When GePt3 (C2/m) (pH: 0) is calculated with DFT-r2SCAN, the OH adsorption potential (r2SCAN) is 0.38 V and the electrosorption valence γ for OH adsorption at the r2SCAN level is -1.0.